DFT results

* orthorhombic Au₂In₃Sb₂ (Fmm2), at 2 GPa: DFT-PBEsol longest distance from Au to its first shell of neighbours 3.296 Å, change in volume -2.848 %
* AuAl (P21/m), +1.5% uniaxial strain along [001]: DFT-r2SCAN longest distance from Au to its first shell of neighbours 3.310 Å
* monoclinic Ni₃AuSn₂Sb (Cm), biaxial ε_∥ = +1%, (001) plane: DFT-r2SCAN longest distance from Au to its first shell of neighbours 2.839 Å, strain normal to the (001) plane -0.907 %
* orthorhombic Pt₂Ag₅Au₅ (Pmmm), uniaxial strain ∥ [010]: -2%: DFT-r2SCAN longest distance from Au to its first shell of neighbours 2.925 Å, mean transverse strain 0.860 %
* orthorhombic Sr₄AuZn₃ (Pmm2), biaxial ε_∥ = -2%, (001) plane: DFT-r2SCAN longest distance from Au to its first shell of neighbours 2.683 Å, strain normal to the (001) plane 2.738 %
* orthorhombic Y₄CdAuZn₂ (Pmm2), biaxial ε_∥ = +1.5%, (100) plane: DFT-r2SCAN longest distance from Au to its first shell of neighbours 3.146 Å, strain normal to the (100) plane -1.561 %
* MnAu2Ag6 (P-1), -1% uniaxial strain along [100]: DFT-PBEsol longest distance from Au to its first shell of neighbours 2.963 Å, mean transverse strain 0.422 %
* triclinic CdAuF₅ (P1̄): DFT-HSE06 longest distance from Au to its first shell of neighbours 1.923 Å
* orthorhombic Y₂Au₃Si (Pmm2): DFT-r2SCAN longest distance from Au to its first shell of neighbours 3.588 Å
* orthorhombic Au₂Cu (Cmcm), biaxial ε_∥ = -1%, (001) plane: DFT-r2SCAN longest distance from Au to its first shell of neighbours 3.031 Å, strain normal to the (001) plane 1.374 %
* Au6In5 (C2/m), -4.5% uniaxial strain along [100]: DFT-r2SCAN longest distance from Au to its first shell of neighbours 3.696 Å, mean transverse strain 2.209 %
* orthorhombic CAuClSe (Cmcm), biaxial ε_∥ = -0.5%, (010) plane: HSE06+D3 longest distance from Au to its first shell of neighbours 1.883 Å
* monoclinic AuCl₃ (gold(III) chloride) (P2₁/c), at 4 GPa: r2SCAN+D3(BJ) longest distance from Au to its first shell of neighbours 2.342 Å, change in volume -15.63 %
* orthorhombic SmAuGe (Cmc2₁), biaxial ε_∥ = -3%, (0001) plane: DFT-PBEsol longest distance from Au to its first shell of neighbours 2.505 Å, strain normal to the (0001) plane 5.587 %
* orthorhombic ZrAu₃ (Pmmn): DFT-r2SCAN longest distance from Au to its first shell of neighbours 3.112 Å
* Mg3Au2Zn (Cmmm), -3% uniaxial strain along [010]: DFT-r2SCAN longest distance from Au to its first shell of neighbours 3.512 Å, mean transverse strain 1.003 %